Within rev-vdW-DF2, splitting of chemisorbed TaBr3 into adsorbed TaBr2 and a bromine adatom on Si-terminated TaSi2(10-12) (remark: this method puts whole depositions too far uphill; the surface itself rearranges) is found to have a reaction energy at infinite separation of the adsorbed species of -0.08 eV.
Within r²SCAN+rVV10, a pair of chlorine atoms replacing neighboring sulfur atoms on opposite faces of a free-standing 2H-phase MoS2 monolayer is found to have a lowest-energy charge state for a mid-gap Fermi level of 1 e.
Within r²SCAN+rVV10, a rearranged form of bare β-Si3N4(0001), after replacing 2 N by 3 O at 1.3 places per nm² (1.50 nm² cell) (remark: a rebuilt layer, which a real surface needn't reach) is found to have a vacuum level shift relative to the unmodified surface, referenced to the electrostatic potential deep in the slab of 0.08 eV.
Within B2GP-PLYP-D3(BJ)//ωB97X-D3(BJ), the dissociative attachment process e + TiH3Cl → H⁻ + TiH2Cl in the gas phase (remark: not checked against measurements) is found to have an E_th (thermochemical, 0 K) of 1.74 eV.
Within r²SCAN+rVV10//rev-vdW-DF2, the reaction Si2H6* → SiH3SiH2* + H* on Ni/Si-terminated NiSi(111) precovered with 1.9 acac per nm² (1.54 nm² cell, acac: acetylacetonate) (remark: the same calculation in rev-vdW-DF2 missed its lab check on clean surfaces' barriers; getting through the layer probably has a higher barrier; no saddle, as the path falls straight to the products) is found to have a proposed-path barrier height above the adsorbed initial state of 0.02 eV, a ΔE from the separately adsorbed products to the top of the proposed path of 1.26 eV and a highest energy on the proposed pathway, relative to the vapor-phase reactant of -0.43 eV.
Si–Cl bond cleavage in SiCl3-Cl by F⁻ in aqueous solution (3 further explicit waters, etchant at 1 mol/L, associative path) was studied in DLPNO-CCSD(T)/CBS//B3LYP-D4 plus ωB97M-V/SMD solvation (remark: this method missed its lab check; rough, as its top isn't a saddle), where its Gibbs free energy barrier at 25 °C (largest rise from the reactants or any preceding minimum) equals 44.0 kJ/mol and its log10 of the Eyring rate constant per bond (s⁻¹) at 25 °C and 1 M etchant equals 5.1.
Within r2SCAN meta-GGA, an O atom (bonded to 3 Ga; 2.82 Å from the defect) at interstitial H (charge +1; as a hydroxyl; nearest metals Ga at 2.4 Å, Ga at 2.4 Å, Ga at 2.7 Å, Ga at 2.8 Å and Ga at 3.2 Å) in amorphous 1:2:1 indium-gallium-zinc oxide (remark: such values missed their lab check; a learned potential made the glass; includes a lasting rearrangement of the glass) is found to have a ¹⁷O quadrupole coupling constant (C_Q) of 4.91 MHz and an asymmetry η_Q of the quadrupole coupling tensor of 0.29.
the gas-phase dissociative ionization e⁻ + nBu → 1-C4H8⁺ + H + 2 e⁻ (parent molecule: butyl radical) was studied in PBE0-D3(BJ)//ωB97X-D3(BJ) (remark: not checked against measurements), where its E_th (thermochemical, 0 K) equals 10.71 eV.